First-principles data

Task: estimate the PBE+D3(BJ) result for an isolated sheet of TaPtS3Se (Pm) (number of layers: 2).
Answer: cleavage energy 0.53 J/m2

Task: estimate the GGA-PBEsol result for the Ga5As4Sb (010) surface (Cm) (slab thickness = 8.2 Å).
Answer: electron affinity 4.04 eV

Q: What does DFT-LDA give for MnBiSe2I (C2/m)?
A: The volume is 25.9 Å³/atom.

Q: What does vdW-DF-cx give for TiBr4 (P2/c) (remark: doubtful)?
A: The mean electron mass is 2.80 m_e.

Q: What does GGA-PBEsol give for Zr2GeSiO8 (Pm)?
A: The volume is 10.7 Å³/atom.

Task: estimate the r²SCAN+rVV10 result for SnGeSSe (R3m) (remark: doubtful).
Answer: hole mass (harmonic mean over directions) 0.309 m_e

Q: What does SevenNet-0 (machine-learned potential) give for SnGeO4 (Cmmm)?
A: The volume is 11.1 Å³/atom.

Task: estimate the rev-vdW-DF2 result for PtP2SnSe6 (C2).
Answer: mean spacing of the layers 6.811 Å

Task: estimate the GGA-PBEsol result for the (001) surface of In2MoO6 (P42/mnm) (4.8 Å film).
Answer: electron affinity 4.26 eV

Task: estimate the GGA-PBEsol result for the MoWN2 (11-20) surface (P-6m2) (slab thickness = 4.3 Å).
Answer: work function 4.33 eV

Task: estimate the DFT-LDA result for the neutral Al vacancy (VAl) in AlSb (P3m1) ((0001) biaxial strain ε = +0.8%, 36-atom cell, Al-rich limit) (remark: doubtful: it includes the strain energy of another functional's geometry).
Answer: defect formation energy 2.94 eV

Task: estimate the GGA-PBEsol result for Mg replacing Ag (MgAg) in LaAg2 (Imma) (1 of 16 replaced).
Answer: substitution energy 0.19 eV